YTc4Si2 in Cmmm was studied in DFT (PBEsol), where its bulk modulus equals 176 GPa. Cu2ZnGeSe4 in I-4 was studied in DFT (r2SCAN), where its total magnetic moment per atom equals 0.00 Bohr magnetons per atom.